Simulation summary

## amorphous InGaZnO4 with a surface OH density of 6.9 nm⁻², band of the antisymmetric deformation of SiH3 bonded to O (the lower in wavenumber of 2 such; one mode per cell) at the reacting site after the step O-H* + SiH3(NiPr2) → O-SiH3* + HNiPr2, in-plane cell area of 1.2 nm²
DFT (PBEsol) results
remark: not checked against measurements; one small patch, and a learned potential made the glass; the product may have lower forms
out-of-plane IR intensity per cell: 0.0 km/mol

## H-saturated Si(100)-2×1 (two H per dimer, one on each Si), band of the rock of CH3 bonded to C (mixed with the skeletal bend at C bonded to two C and O; 8 modes per cell) at the reacting site after the step Si-H* + Ir(acac)3 → Si-Ir(acac)2* + Hacac, in-plane cell area of 1.2 nm²
rev-vdW-DF2 results
remark: not checked against measurements; the product may have lower forms
out-of-plane IR intensity per cell: 8.8 km/mol

## amorphous SiO2 with 4.1 OH per nm², band of the bend of OH bonded to Si (mixed with the motion of the slab's own bonds; Si-O stretch of OH bonded to Si; one mode per cell) at the reacting site before the step O-H* + SiMe3(OEt) → O-SiMe3* + EtOH, 1.5 nm² cell
rev-vdW-DF2 results
remark: not checked against measurements; one small patch, and a learned potential made the glass; less sure, as it couples to atoms that were held
out-of-plane IR intensity per cell: 72 km/mol

## pristine Ir(111) slab, band of the umbrella of CH3 bonded to Si (2 modes per cell) at the reacting site after the step SiMe3* → SiMe2* + Me* (earlier: SiMe3(NMe2) dissociates at its bond to NMe2), in-plane cell area of 1.0 nm²
DFT (PBEsol) results
remark: not checked against measurements; the product may have lower forms
out-of-plane IR intensity per cell: 8.3 km/mol

## β-Si3N4(0001) with 6.0 NH2/nm² and 6.0 NH/nm², band of the rock of CH3 bonded to N (mixed with the antisymmetric deformation of CH3 bonded to N; the highest in wavenumber of 3 such; one mode per cell) at the reacting site after the step N-H* + Mo(NtBu)2(NMe2)2 → N-Mo(NtBu)2(NMe2)* + HNMe2, in-plane cell area of 1.5 nm²
DFT (PBEsol) results
remark: not checked against measurements; the product may have lower forms
out-of-plane IR intensity per cell: 0.6 km/mol

## clean (001) surface of Si0.25Ge0.75, 2×1-reconstructed, band of the antisymmetric deformation of CH3 bonded to Si (2 modes per cell) at the reacting site after the step SiH3CH3(g) → SiH2CH3* + H* (at the two atoms of one dimer (bare Si and bare Si)), in-plane cell area of 2.5 nm²
r2SCAN+rVV10 results
remark: not checked against measurements; the product may have lower forms
out-of-plane IR intensity per cell: 4.3 km/mol

## AlN(10-10) passivated with one NH2 group on every outermost Al and one H atom on every outermost N, band of the symmetric N-H stretch of weakly hydrogen-bonded NH2 bonded to Al (4 modes per cell) at the reacting site before the step N-H* + Hf(NMe2)4 → N-Hf(NMe2)3* + HNMe2, in-plane cell area of 0.9 nm²
rev-vdW-DF2 results
remark: not checked against measurements
out-of-plane IR intensity per cell: 0.8 km/mol

## pristine Rh(111) slab, band of the antisymmetric Rh-O stretch of O bonded to three Rh (2 modes per cell) at the reacting site after the step OMe* → O* + CH3* (earlier: OMe is adsorbed alone), in-plane cell area of 1.0 nm²
DFT (PBEsol) results
remark: not checked against measurements; the product may have lower forms
out-of-plane IR intensity per cell: 0.0 km/mol

## bare Ru(0001), band of the symmetric stretch of H bonded to B and Ru (the lower in wavenumber of 2 such; one mode per cell) at the reacting site after the step BH3 → BH2* + H*, 1.0 nm² cell
r2SCAN+rVV10 results
remark: not checked against measurements; the product may have lower forms
out-of-plane IR intensity per cell: 0.1 km/mol

## OH/H-terminated Ge(100)-(2×1) (one of each per dimer, all OH on the same side of the dimer row), band of the Hf-N stretch of N bonded to two C and Hf (mixed with the N-C stretch of CH2 bonded to C and N; the 2nd highest in wavenumber of 3 such; one mode per cell) at the reacting site after the step O-H* + Hf(NEtMe)4 → O-Hf(NEtMe)3* + HNEtMe, in-plane cell area of 1.3 nm²
r2SCAN+rVV10 results
remark: not checked against measurements; the product may have lower forms
out-of-plane IR intensity per cell: 0.0 km/mol

## hydroxylated (-111) surface of monoclinic HfO2 with 2.3 terminal OH/nm² and 2.3 bridging OH/nm², band of the bend of SiH bonded to Hf and two O (mixed with the antisymmetric Hf-O stretch of O bonded to three Hf and Si; wag of H bonded to Hf and Si; one mode per cell) at the reacting site after the step O-H* + SiH3(NSi2H6) → O-SiH3* + disilazane, in-plane cell area of 1.3 nm²
rev-vdW-DF2 results
remark: not checked against measurements; the product may have lower forms; less sure, as it couples to atoms that were held
out-of-plane IR intensity per cell: 5.5 km/mol

## hydroxyl-covered (0001) face of alpha-Al2O3 with 15.3 bridged OH groups/nm², band of the antisymmetric C-H stretch of CH3 bonded to Si (4 modes per cell) at the reacting site before the step O-H* + O-SiMe2(NMe2)* → (O)2SiMe2* + HNMe2 (earlier: SiMe2(NMe2)2 binds at O-H and loses NMe2 as HNMe2), in-plane cell area of 1.4 nm²
DFT (PBEsol) results
remark: not checked against measurements
out-of-plane IR intensity per cell: 18 km/mol